compound; symmetry; system; theory; remark; result
AsInNi₅; No. 123; -; DFT-r2SCAN; -; average volume per atom 12.8 Å^3/atom
AsCaGeNi₂(102) surface; No. 107; no spin; DFT-r2SCAN; -; specific surface energy 1.03 J/m^2
CeP₁₂Ru₄; No. 204; -; DFT-r2SCAN; the magnetic order is undecided; "largest atom-resolved magnetic moment 0.69 Bohr magnetons; magnetisation μ0M 0.00 T"
AsCl₂Li₅Se₄; No. 38; -; r²SCAN+rVV10; -; "shear modulus μ 16 GPa; Young's modulus E 41 GPa"
Be₂GeN₄Si(112) surface; No. 82; -; DFT-r2SCAN; may be polar; specific surface energy 3.11 J/m^2
C4H6O2S2; P-1; -; r²SCAN+rVV10; -; "mass density 1.73 g cm⁻³; ΔE vs. competing phases 134 meV/atom; cohesive energy Ec 4.41 eV atom⁻¹"
C₄H₂ON₃ClF₆; No. 14; -; r²SCAN+D4; -; lattice energy (E_latt) 87.6 kJ mol⁻¹
CdHg₂SeTe₂; No. 36; -; DFT-HSE06; -; calculated energy band gap 0.42 eV